First-principles data

r²SCAN run on Y3Ni2PdIn3 (P-62m) finished: field gradient Vzz (Pd) = 4.15 ×10²¹ V/m², field gradient's asymmetry (Pd) = 0.00, quadrupole coupling size (Pd) = 66.2 MHz, highest NQR line (Pd) = 19.9 MHz, field gradient Vzz (In) = -7.05 ×10²¹ V/m², field gradient's asymmetry (In) = 0.35
r²SCAN run on La11Ni4Si6 (C2/m) finished: resistivity times mean free path along worst axis = 108 ×10⁻¹⁶ Ω m²
r2SCAN+U run on MnTeO4 (P21/c) finished: elastic constant (C44) = 126 GPa, elastic constant (C55) = 83.0 GPa, elastic constant (C66) = 106 GPa, elastic constant (C15) = 36.3 GPa, elastic constant (C25) = -15.9 GPa, elastic constant (C35) = 12.3 GPa
r²SCAN run on Hf3NbRu2 (P4/mmm) finished: resistivity times mean free path along worst axis = 19.3 ×10⁻¹⁶ Ω m²
r²SCAN run on Mg4Pt5Al (P4/mmm) finished: states at the Fermi level = 0.26 per eV per atom
r²SCAN run on CaAgGe (Imm2) finished: states at the Fermi level per eV per atom of its element (Ca 3d) = 0.33, states at the Fermi level per eV per atom of its element (Ag 4d) = 0.031, states at the Fermi level per eV per atom of its element (Ge 4s) = 0.032, states at the Fermi level per eV per atom of its element (Ge 4p) = 0.21
HSE06 run on RbK2UTe4 (P2/m) finished: calculated least direct gap = 0.94 eV
r²SCAN run on IrF3 (R-3c) finished: distance to the next valence band = 0.45 eV
HSE06 run on MnSn(BO3)2 (R-3) finished: calculated band gap = 4.14 eV
r²SCAN run on Mg5Pd3 (I4/mcm) finished: states at the Fermi level per eV per atom of its element (Pd 4d) = 0.12
r²SCAN run on Pb2VO2(SeO3)2Cl (P21) finished: quadrupole coupling size (Cl) = 3.48 MHz, highest NQR line (Cl) = 1.75 MHz
r²SCAN run on TaV2Ru3 (P4/mmm) finished: mean Bader charge (Ta) = 0.99 e, mean Bader charge (V) = 1.15 e, mean Bader charge (Ru) = -1.09 e
r2SCAN shifted to the HSE06 gap run on silver selenide (Cmcm) finished: calculated onset above band gap = 0.39 eV, onset of direct absorption at 10 per μm = 2.09 eV, direct absorption at 589 nm = 11 per μm, efficiency of an ideal solar cell 0.5 μm thick by direct absorption = 24.0 %
r²SCAN run on Ca3Y2Mg4 (P-3m1) finished: elastic constant (C11) = 64.8 GPa, elastic constant (C12) = 17.4 GPa, elastic constant (C13) = 13.2 GPa, elastic constant (C33) = 67.8 GPa, elastic constant (C44) = 16.5 GPa, elastic constant (C14) = -11.4 GPa
HSE06 run on CsPbLaO3 (P21/m) finished: calculated band gap = 3.76 eV
r²SCAN run on Na8P8O24·6H2O (P-1) finished: bulk modulus = 34 GPa
r2SCAN+rVV10 run on CsGdBeTe3 (Cmcm) finished: energy of formation = -1.22 eV per atom
r2SCAN+U run on Rb2Np3RuO12 (P-1) finished: nearest neighbours (Ru–O) = 1.90 Å, nearest neighbours (Np–O) = 1.95 Å, nearest neighbours (Rb–O) = 3.22 Å
r²SCAN run on CaPtIn (P-62m) finished: reflectance (450 nm) = 43 %, reflectance (550 nm) = 60 %, reflectance (633 nm) = 63 %, reflectance (650 nm) = 65 %
r²SCAN run on CuNbO3 (P21/c) finished: quadrupole coupling size (Nb) = 38.9 MHz, highest NQR line (Nb) = 6.08 MHz
r2SCAN+U run on Sr3MnSn2O9 (P-3m1) finished: sizes of spin moments (with spin-orbit coupling, Mn) = 2.60 μB
r²SCAN run on CaRhPd2B (P4/mmm) finished: states at the Fermi level per eV per atom of its element (Ca 3d) = 0.031, states at the Fermi level per eV per atom of its element (Rh 4d) = 0.089, states at the Fermi level per eV per atom of its element (Pd 4d) = 0.10, states at the Fermi level per eV per atom of its element (B 2p) = 0.15
r²SCAN run on La4Ag2Au5 (P2/m) finished: mean Bader charge (La) = 1.60 e, mean Bader charge (Ag) = -0.55 e, mean Bader charge (Au) = -1.06 e
r²SCAN run on Rh4Ir3Cu (C2/m), 193Ir Mössbauer spectroscopy finished: mean isomer shift against Ir metal = 0.59 mm/s
HSE06 run on RbLiZnTe2 (I-4m2) finished: calculated least direct gap = 2.50 eV, calculated band gap with spin-orbit coupling = 2.22 eV, calculated least direct gap with spin-orbit coupling = 2.22 eV
r²SCAN run on TiMnCoPt (F-43m) finished: states at the Fermi level = 0.40 per eV per atom
r²SCAN run on MoZn (I4/mmm) finished: states at the Fermi level = 0.33 per eV per atom
r2SCAN+U run on Li4Fe3Sn2V3O16 (P1) finished: volume = 10.4 Å³ per atom
r2SCAN+U run on KUNb6Cl18 (R3) finished: site moments (U) = 2.70 μB
r²SCAN run on CsRbRu2O8 (C2/m) finished: energy above hull = 16 meV/atom, cohesive energy = 4.27 eV/atom, density = 3.89 g/cm³
r²SCAN run on TaCo4Au (F-43m) finished: density = 13.3 g/cm³
r²SCAN run on Ti3Ir4Al (Pmma) finished: absorption of a small sphere in water (400 to 700 nm) = 8.9 μm²/μm³, absorption of a small sphere in water (700 to 1350 nm) = 4.6 μm²/μm³